According to r²SCAN on r²SCAN+rVV10 geometries, a surface Hf atom (bonded to 6 O, and to Cl of the adsorbate; 1.6 Å below the adsorbate-free surface's top heavy atom; one of 3 alike) beside reacted Si2Cl6 (split into Cl5Si2 (on Hf and O) and Cl (on Hf)) on hydroxylated monoclinic HfO2(-111), with 2.3 terminal OH and 2.3 bridging OH per nm² (coverage 0.76 per nm²) (remark: other products may be lower) has a Hf Bader charge (ground state) of 2.64 e, a final-state partial charge on Hf from Bader analysis, including the charge of the core hole of 2.77 e and a difference between the highest and lowest initial-state Hf 4f7/2 shifts of like atoms of 0.20 eV.